Simulation summary

We ran DFT (r2SCAN) on SrSnNbN3 in Cc and found that its formation energy is -0.81 eV/atom. We ran DFT (r2SCAN) on MgAl2Se4 in I-4, #82 and found that its net magnetic moment is 0.00 μB/atom. When the (110) surface of Mn2PdGa8 in P4/mmm is calculated with DFT (r2SCAN), the work function is 4.05 eV. We ran r²SCAN+rVV10 on Ag2ScSbO5 in P3, #143 and found that its density is 6.38 g/cm³, its energy above competing phases is 39 meV/atom and its cohesive energy is 4.83 eV/atom. When BaFeTe3 in P1 is calculated with DFT (r2SCAN), the computed band gap is 0.13 eV. When MnFe2IrO6 in Ibca is calculated with r²SCAN+U, the largest atomic moment is 3.94 μB, the magnetisation is 0.44 T and the lead of parallel spins over the best other order is -79 meV per magnetic atom. We ran DFT (r2SCAN) on TiNbAs in Pnma, #62 and found that its formation energy is -0.81 eV/atom. When MoOF in Pmn2_1, #31 is calculated with r²SCAN+U, the bulk modulus is 152 GPa. When Hf3P2S3 in P2/m, #10 is calculated with r²SCAN+rVV10, the net magnetic moment is 0.00 μB/atom. We ran DFT (r2SCAN) on Co4PtZn4 in I4/mmm, #139 and found that its density is 10.13 g/cm³, its cohesive energy is 3.49 eV/atom and its states at Fermi level is 0.414 per eV per atom. When FeMoO3 in P-31c, #163 is calculated with r²SCAN+U, the net magnetic moment is 0.00 μB/atom. We ran r²SCAN+U on LaCoInO5 in Pmmm, #47 (remark: the magnetic order is undecided) and found that its largest atomic moment is 1.33 μB, its magnetisation is 0.00 T, its size of the spin polarisation at Fermi level is 0.00 % and its lead of parallel spins over the best other order is -1 meV per magnetic atom.